DFT results

When the reaction Al-O + HCl → Al-Cl + H-O of one molecule with one Al-O bond in Zr2Al2O7 (amorphous) (at a representative 1.81 Å Al–O bond, with the attacked Al coordinated by 5 O, and the leaving O by 1 Al and 2 Zr at 101° and 125° to that bond) is calculated with rev-vdW-DF2 on r²SCAN+rVV10 geometries (remark: the same calculation in r2SCAN+rVV10 missed its lab check on reaction energies; a learned potential made the glass; other bonds change too; the search is unsure in glasses with a metal; the molecule falls apart with no barrier; the attacked bond doesn't fully break), the reaction energy relative to the gas-phase molecule and the pristine glass (negative = exothermic) is 1.77 eV.
We ran optB88-vdW on rev-vdW-DF2 geometries on an ordered monolayer of the amine C4H11N (R-NH2 → RNH2*, R = butyl) on bare Ir(111) substrate (surface density 5.24 molecules per nm², 1 in each cell) (remark: not checked against measurements; a thicker slab probably binds a little more strongly) and found that its energy change per molecule on reaction of the gas with the uncoated surface (negative if energy is released) is -1.35 eV.